Simulation summary

Pb1 Sn1 (R-3m, no. 166)
functional: LDA
DOS within ~0.2 eV of EF: 0.500 states/eV per atom
average electron speed at the Fermi level: 13.77 10⁵ m/s